Computed values

According to r2SCAN+rVV10, the reaction Pd* + Cl* + C2H6(g) → Pd(C2H5)* + HCl(g) at a top Pd atom (originally bonded to 4 Cl) on α-PdCl$_2$ (110) surface (surface area of 1.55 nm² per cell) (remark: not checked against measurements) has a ligand uptake energy (negative = exothermic) of 1.63 eV.

At the HSE06-D3(BJ)//r2SCAN+rVV10 level, the reaction Ti(acnac)* + Hacnac(g) → Ti(acnac)2* + H* (on O) (acnac = 4-iminopent-2-en-2-olate) at a top Ti atom (originally bonded to 5 O) on bare anatase TiO2(101) (1.55 nm² cell) (remark: not checked against measurements; a state may be metastable; crowded by its periodic images; the last uptake includes an O atom's return to its site) shows a ligand uptake energy (negative = exothermic) of -0.40 eV.